Calculated properties

With r2SCAN, we obtain for Ra₃OsO₇ [#127] a net magnetic moment of 0.00 μB per atom.